Calculated properties

Task: estimate the PET-OMat-S (machine-learned potential) result for Mn3PtPd2 (P4/mmm) (remark: not the ground state).
Answer: formation energy -0.3 eV per atom

Q: What does BEEF-vdW give for S8 V1 W3 (P-6m2)?
A: The formation energy is -0.9 eV per atom.

Q: What does SCAN give for Al1 Fe2 S2 (I4/mmm) (remark: doubtful: it includes the strain energy of another functional's geometry)?
A: The formation energy is 0.0 eV per atom.

Q: What does SCAN give for ZrTe (zirconium monotelluride) (P63mc)?
A: The formation energy is -0.4 eV per atom.

Q: What does rVV10 give for Mo1 Pt2 S6 (C2/m)?
A: The formation energy is -0.4 eV per atom.

Task: estimate the TM result for Hf1 S6 Sn1 Ti1 (R-3) (R-3 order with 0% unlike pairs) (remark: doubtful: it includes the strain energy of another functional's geometry).
Answer: formation energy -1.2 eV per atom

Task: estimate the OFR2 result for Cu1 Pd1 Rh6 (C2) (remark: doubtful: it includes the strain energy of another functional's geometry).
Answer: formation energy 0.1 eV per atom

Q: What does vdW-DF-cx give for MnIr2Ga4 (R-3m) (remark: doubtful: it includes the strain energy of another functional's geometry)?
A: The formation energy is -0.4 eV per atom.